Computed values

[DFT-HSE06] Ni4Sn3 (space group Pm): calculated band gap = 0.0 eV
[DFT-HSE06] Li3In4N4 (space group R3m): calculated band gap = 1.1 eV
[DFT-r2SCAN] CsCuNpSe2S (space group Cmcm): calculated band gap = 0.9 eV
[DFT-r2SCAN] TaV3C (space group Pnma): calculated band gap = 0.0 eV